hexagonal TiVCu2Sn2 [P63/mmc, hexagonal] was studied in DFT-r2SCAN, where its formation energy equals -0.1 eV/atom. MgMnNi2Sb2 [I-42d] was studied in DFT-r2SCAN, where its formation energy equals -0.4 eV/atom. rhombohedral CaNi2Ge [R-3m, rhombohedral] was studied in DFT-r2SCAN, where its formation energy equals -0.4 eV/atom. Within r2SCAN+U, KNiRuO4 [Pm] is found to have a formation energy of -1.4 eV/atom. Within r2SCAN+rVV10, rhombohedral GeSbO3Br [R3m, rhombohedral] is found to have a formation energy of -1.3 eV/atom. NaZn4As3 [Amm2] was studied in r2SCAN+rVV10, where its formation energy equals -0.3 eV/atom. LuAgF4 [P3] was studied in DFT-HSE06, where its formation energy equals -3.2 eV/atom. Within HSEsol, trigonal Cu2ZnS2 [P-3m1, trigonal] is found to have a formation energy of -0.4 eV/atom. Within DFT-r2SCAN, tetragonal KPt4Si4 [I4/m, tetragonal] is found to have a formation energy of -0.8 eV/atom. In the lab, Sc2S3 (Fddd) shows a formation enthalpy of -1171.5 kJ/mol (298 K). Within r2SCAN+rVV10, orthorhombic Sc2S3 [Immm, orthorhombic] is found to have a formation energy of -2.2 eV/atom. Within DFT-r2SCAN, orthorhombic Ac2MgS4 [Fddd, orthorhombic] is found to have a formation energy of -2.2 eV/atom. Within r2SCAN+rVV10, orthorhombic Tl4CuO2I2 [Fmmm, orthorhombic] is found to have a formation energy of -0.7 eV/atom. YCuTe2 [P-3m1] was studied in DFT-r2SCAN, where its formation energy equals -1.0 eV/atom. triclinic CuCoO3 [P1, triclinic] was studied in r2SCAN+U, where its formation energy equals -0.9 eV/atom. Within DFT-r2SCAN, orthorhombic Th2Ni3S2 [Cmcm, orthorhombic] is found to have a formation energy of -1.0 eV/atom. trigonal LuCuTe2 [P3m1, trigonal] was studied in r2SCAN+D4, where its formation energy equals -1.0 eV/atom.